DFT results

a-InGaZnO (In:Ga:Zn = 10:1:1), In atom (with a share of the trapped electrons; neighbours O at 2.09, 2.13, 2.20 and 2.20 Å; nearest metal In at 2.88 Å; 2.76 Å from the defect) at interstitial H (charge -1; as a hydroxyl; nearest metals In at 2.7 Å, In at 2.8 Å, In at 2.8 Å, In at 3.0 Å and In at 3.0 Å) by r2SCAN (remark: not checked against measurements; a learned potential made the glass; metals trap two of the electrons, and in HSE06 such forms are almost never as stable as charge +1; includes a lasting rearrangement of the glass; without the cell's charged background, about 0.2 eV higher per unit of positive charge; with the core hole its sign may differ) → In 1s XPS binding energy shift (initial-state approximation) referenced to the mean of all In sites in the defect-free film 0.46 eV, ΔE_B(In 1s, initial state) with respect to the same site in the defect-free cell 0.13 eV